{"compound": "palladium monosilicide", "space_group": "P2_13", "method": "SevenNet-0 (machine-learned potential)", "heat of formation [eV/atom]": -0.49, "measured": "PdSi (Pnma): formation enthalpy -57.8 kJ/mol"}
{"compound": "Cd3Se3O10", "space_group": "P21", "method": "r2SCAN+D4", "remark": "doubtful: it includes the strain energy of another functional's geometry", "heat of formation [eV/atom]": -1.13}